formula; space group; case; theory; result
zinc-blende InAs; F-43m; P substituting for As, 1 in 16; PBE; "lattice constant a 6.176 Å; mean distance from the doped site to its 4 nearest neighbours 2.606 Å; change in volume per atom -0.699 %"
GaAlCO; P3m1, no. 156; -; PBEsol; "lattice constant a 3.280 Å; lattice constant c 5.036 Å"